ZrNbGa [I4/mmm, #139] by r2SCAN+SOC => density of states within about 0.4 eV of the Fermi level 0.746 states/eV per atom
Hf2Ti3ZrN6 [P-3m1, #164] by BEEF-vdW => density of states within about 0.4 eV of the Fermi level 0.411 states/eV per atom
YSc2Rh3Ni6 [C2/m, #12] by PBEsol+SOC => density of states within about 0.4 eV of the Fermi level 1.129 states/eV per atom, largest spin moment on one atom 0.354 μB, largest orbital moment on one atom, in size 0.025 μB
TiMo3Se2Te6 [P3m1, #156], +2% uniaxial strain along [1-100], other dimensions held by mBEEF => density of states within about 0.4 eV of the Fermi level 0.235 states/eV per atom
CuNb2S5O [P1, #1] by r2SCAN => density of states within about 0.4 eV of the Fermi level 0.254 states/eV per atom, highest zone-centre vibration of the computed cell 664.6 cm⁻¹, energy of mixing from CuNb2O6 and CuNb2S6 in the P-1 structure 33.08 meV/atom
Hf8Rh2AgAu [I4/mmm], -2% biaxial strain in the (110) plane by r2SCAN-L => density of states within about 0.4 eV of the Fermi level 0.600 states/eV per atom, energy relative to the unstrained cell 11.59 meV/atom, mean in-plane stress, positive in tension -4.445 GPa
Ta3Nb3Cd3Ag [Amm2, #38] by HSE06 => density of states within about 0.4 eV of the Fermi level 0.432 states/eV per atom, energy of mixing from Ta6Cd3Ag and Nb6Cd3Ag in the Amm2 structure 2.024 meV/atom
IrCuAl2 [Cmme, #67] by HISS => density of states within about 0.4 eV of the Fermi level 0.052 states/eV per atom
In2Ga2N3As [Cm] by HSE06 => density of states within about 0.4 eV of the Fermi level 0.082 states/eV per atom
Mo2RuIr5Al4 [I4/mmm, #139], -0.8% uniaxial strain along [100] by PBEsol => density of states within about 0.4 eV of the Fermi level 0.323 states/eV per atom, energy relative to the unstrained cell 0.963 meV/atom, uniaxial stress, positive in tension -2.865 GPa
LuSbO2 [C2/m, #12] by HSE06 => density of states within about 0.4 eV of the Fermi level 0.168 states/eV per atom
MgTi2CSn [P4/mmm, #123] by r2SCAN => density of states within about 0.4 eV of the Fermi level 0.682 states/eV per atom, highest zone-centre vibration of the computed cell 633.7 cm⁻¹
FrPdH2 [Cmcm, #63] by PBEsol+SOC => density of states within about 0.4 eV of the Fermi level 0.140 states/eV per atom
InGaAl2Sb2As2 [Cm] by HSE06 => density of states within about 0.4 eV of the Fermi level 0.346 states/eV per atom
Zr3TiV4Ge4 [I4mm, #107] by r2SCAN+D3(BJ)-ATM => density of states within about 0.4 eV of the Fermi level 0.483 states/eV per atom
Ni4Ag [Immm, #71] by r2SCAN => density of states within about 0.4 eV of the Fermi level 1.067 states/eV per atom, spin polarisation near the Fermi level -70.82 %, highest zone-centre vibration of the computed cell 283.1 cm⁻¹, largest spin moment on one atom 0.772 μB